DFT results

Within DFT-r2SCAN, BaSiSe2S (Pnma) is found to have a bulk modulus of 35 GPa.

Rb2Cd2AsI3 (P-4m2) was studied in r2SCAN+rVV10, where its bulk modulus equals 22 GPa.

Ag2MgSiO4 (Pc) was studied in r2SCAN+rVV10, where its bulk modulus equals 109 GPa.

Within DFT-r2SCAN, Zr13Nb3N16 (Pm-3m) is found to have a bulk modulus of 270 GPa.

Within DFT-r2SCAN, La2Pt2O7 (lanthanum platinum oxide) (Fd-3m) is found to have a bulk modulus of 192 GPa.

NiHfTiO5 (nickel hafnium titanium oxide) (Pnma) was studied in r2SCAN+U, where its bulk modulus equals 174 GPa.

Nd2TbTaN4 (neodymium terbium tantalum nitride) (C2/c) was studied in DFT-PBEsol, where its bulk modulus equals 188 GPa.

Within DFT (LDA), AcSnGe (actinium tin germanide) (Cmcm) is found to have a bulk modulus of 64 GPa.

Within DFT-r2SCAN, Y2Hf3N6 (yttrium hafnium nitride) (C2/m) is found to have a bulk modulus of 186 GPa.

La2NS (R-3m) was studied in DFT-PBEsol, where its bulk modulus equals 108 GPa.

Within DFT-r2SCAN, Ba4Sm2Cu5SbO14 (P4/mbm) is found to have a bulk modulus of 115 GPa.

Within DFT-r2SCAN, the Re-Ir compound Re3Ir4 (P6_3/m) is found to have a bulk modulus of 396 GPa.

the Sc-Ti-Ru-Al compound ScTiRu4Al4 (Cmmm) was studied in DFT-r2SCAN, where its bulk modulus equals 184 GPa.

the Ca-Mg-Sn compound Ca4MgSn3 (I4/mcm) was studied in DFT-r2SCAN, where its bulk modulus equals 40 GPa.

MgHf2N3 (P-3m1) was studied in DFT-r2SCAN, where its bulk modulus equals 220 GPa.

Within r2SCAN+rVV10, Mn2GeTe4 (Pnma) is found to have a bulk modulus of 40 GPa.